{"compound": "c-In2O3", "system": "Os_In, charge +2, spin 3/2, on the In site with 6 O at a mean 2.18 Å, about S6 symmetry, nucleus: In with 6 O at 2.10 to 2.33 Å, 3.37 Å from the atom with the most spin, mean of 6 alike", "method": "DD-PBE0 on HSE06 geometries", "NQCC of ¹¹⁵In [MHz]": 178, "spin density integrated over the atom's Voronoi cell [electrons]": 0.012}
{"compound": "GaN", "system": "In_Ga-F_i complex, charge 0, spin 1/2, about C1 symmetry, nucleus: In with 4 N at 2.12 to 2.14 Å, part of the defect, 3.44 Å from the atom with the most spin", "method": "DD-PBE0 on HSE06 geometries", "remark": "this charge is never the stable one; the sign means little, as η is near 1", "NQCC of ¹¹⁵In [MHz]": 84.4}
{"compound": "GaInO4Zn", "space_group": "P2/m, #10", "system": "Li_Zn-F_i complex, Ga and Zn ordered in rows, charge -1, spin 1/2, about C1 symmetry, nucleus: In with 6 O at 2.14 to 2.23 Å, 5.04 Å from the atom with the most spin", "method": "PBEsol on HSE06 geometries", "remark": "the sign means little, as η is near 1", "NQCC of ¹¹⁵In [MHz]": -147}
{"compound": "β-Ga2O3", "space_group": "C2/m, #12", "system": "Be_Ga-In_Ga complex, charge 0, spin 1/2, on the Ga site with 4 O at a mean 1.84 Å and the Ga site with 6 O at a mean 2.00 Å, about C1 symmetry, nucleus: In with 6 O at 2.06 to 2.22 Å, part of the defect, 2.22 Å from the atom with the most spin", "method": "DD-PBE0 on HSE06 geometries", "NQCC of ¹¹⁵In [MHz]": 197, "spin density integrated over the atom's Voronoi cell [electrons]": -0.004}